Simulation summary

optB88-vdW gives Ta2W2Cu (I4/mmm, #139) an E_f of 0.07 eV/atom. DFT-LDA predicts that In3Ga3Sb2P4 (Cm, #8) (remark: doubtful: it includes the strain energy of another functional's geometry) has an E_f of -0.17 eV/atom.